DFT results

1. diamond cubic silicon, oxygen-gold pair (O_i–Au_Si), charge 0, spin 1/2, about Cs symmetry, nucleus: Si with 3 Si at 2.33 to 2.40 Å and 1 Au at 2.37 Å, 4.11 Å from the atom with the most spin: r²SCAN on HSE06 geometries site spin magnetisation (Voronoi-cell integration) 0.011 electrons
2. zinc blende silicon carbide, hydrogen-vacancy pair (H_i–V_C), 3C polytype, charge 0, spin 1/2, about C2v symmetry, nucleus: Si with 3 C at 1.88 to 1.97 Å, 3.18 Å from the atom with the most spin, mean of 2 alike: r²SCAN on HSE06 geometries site spin magnetisation (Voronoi-cell integration) 0.034 electrons
3. monoclinic hafnium oxide [P21/c, no. 14], silicon-nitrogen pair (Si_Hf–N_O), charge 0, spin 1/2, on the O site with 4 Hf at a mean 2.20 Å, about C1 symmetry, nucleus: Si with 3 O at 1.65 to 1.71 Å and 1 N at 1.77 Å, part of the defect, 1.77 Å from the atom with the most spin: PBEsol on HSE06 geometries (remark: this charge is never the stable one) site spin magnetisation (Voronoi-cell integration) -0.003 electrons
4. beta-silicon nitride, titanium interstitial (Ti_i), charge 0, spin 1, about Ci symmetry, nucleus: Ti with 6 N at 2.44 to 2.46 Å and 6 Si at 2.71 to 2.81 Å, part of the defect and with the most spin: r²SCAN on HSE06 geometries (remark: this charge is never the stable one) site spin magnetisation (Voronoi-cell integration) 1.621 electrons
5. alpha-quartz SiO2 [P3221], As on Si's site next to As on Si's site, charge +1, spin 1/2, about C1 symmetry, nucleus: Si with 4 O at 1.61 to 1.64 Å, 3.19 Å from the atom with the most spin: r²SCAN on HSE06 geometries (remark: this charge is never the stable one) site spin magnetisation (Voronoi-cell integration) 0.008 electrons